Formula, System, Method, Remark, Lower limit of log10 r_uptake(Ru(0001)) − log10 r_uptake(SiOCH) at 150 °C, Lower limit of log10 r_uptake(Ru(0001)) − log10 r_uptake(SiOCH) at 250 °C, Lower limit of log10 r_uptake(Ru(0001)) − log10 r_uptake(SiOCH) at 350 °C, "Upper bound of log_10(r_Ru(0001)/r_SiOCH), r = uptake rate, at 150 °C", "Upper bound of log_10(r_Ru(0001)/r_SiOCH), r = uptake rate, at 250 °C", "Upper bound of log_10(r_Ru(0001)/r_SiOCH), r = uptake rate, at 350 °C"
bare Ru(0001) against SiOCH (modelled by methylated amorphous SiO2 with 2.8 Si-CH3 and 1.4 OH per nm²), "initial uptake of (1-ethyl-1,4-cyclohexadiene)(ethylbenzene)ruthenium after the inhibitor aniline (100 Pa; a full layer wherever it stays), precursor pressure of 10 Pa", transition-state theory on r²SCAN+rVV10 (no better than guessing on published processes), "this method missed its lab check on sticking probabilities; first steps on ideal surfaces, not a film's selectivity; one patch of a glass that a learned potential made; the limits are for a further step that takes 1 s or no time; the slab may have a lower form; this approach missed its lab check on selectivity; uptake on Ru(0001) is rough; uptake on SiOCH is rough", 2.8, 2.7, 2.6, 4.8, 6.8, 7.4